Simulation summary

Sr2TiPbO6 in Fm-3m, on the lattice of Ba2TiPbO6 by AM05 → calculated band gap 1.5 eV
Li2ClBr in P3m1, -1% biaxial strain in the (0001) plane by DFT-PBEsol → strain normal to the (0001) plane 1.060 %
trigonal Ti₃Ta₃Al₂C₄ (titanium tantalum aluminum carbide) in P3̄m1, biaxial ε_∥ = +2.4%, (0001) plane by DFT-PBE → strain normal to the (0001) plane -1.453 %
rhombohedral NaLiBi₂O₆ (sodium lithium bismuth oxide) in R3 by PBEsol+D3(BJ) → calculated band gap 0.6 eV